MoReSe$_4$ (space group Cm, monoclinic), two-dimensional (2D) nanosheet, 2 layers thick by r2SCAN → work function φ 4.32 eV
CuInPt$_2$(100) slab (space group I4/mmm, tetragonal), 8.1 Å thick by BLYP → work function φ 4.43 eV
HfTe, (11$\bar{2}$0)-oriented film, around 7 angstroms thick, outermost tellurium swapped out for sulfur by rMS-RPBEl → work function φ 3.17 eV
Ir$_3$Y$_2$Zr(10$\bar{1}$0) slab (space group P6$_3$/mmc, hexagonal), 14.6 Å thick by r²SCAN+SOC → work function φ 3.48 eV
Ca2La3Ir2 (space group C2/m), (110) surface, 7.5 Å film by r2SCAN → work function φ 2.78 eV
AlC$_2$Nb(11$\bar{2}$0) slab (space group R$\bar{3}$m, rhombohedral), 4.7 Å thick by r2SCAN → work function φ 4.43 eV
tetragonal GeP(110) slab, 12.5 Å thick by LDA (remark: doubtful) → work function φ 4.69 eV
CoScZr$_2$(110) slab (space group Pnma, orthorhombic), 7.6 Å thick by HSE06 → work function φ 3.80 eV
ZrTiPd2, (110) film, about 13 Å thick (on the ordered crystal's own axes), with Pt for the outermost Pd by vdW-DF-cx → work function φ 3.45 eV
CaN$_6$Y$_3$Zr$_2$(100) slab (space group C2/m, monoclinic), 21.3 Å thick by HSE06 → work function φ 2.34 eV
FeGaV$_2$(110) slab (space group Ama2, orthorhombic), 5.6 Å thick by r2SCAN (remark: doubtful) → work function φ 4.34 eV
BIr(11$\bar{2}$0) slab (space group P$\bar{6}$m2, hexagonal), 4.5 Å thick by r2SCAN → work function φ 5.49 eV
AgCoLa$_2$(010) slab (space group P2$_1$/m, monoclinic), 4.5 Å thick by r2SCAN → work function φ 2.61 eV
ScCo6Ge6 (space group P6/mmm), (10-11) surface, 7.5 Å film by HSE06 → work function φ 5.03 eV
IrMgZn, (110)-oriented film, around 9 angstroms thick, outermost magnesium swapped out for indium by HSE06 → work function φ 4.59 eV
ScZrTe (space group P4/nmm), (100) surface, 12.2 Å film by r²SCAN+SOC → work function φ 3.42 eV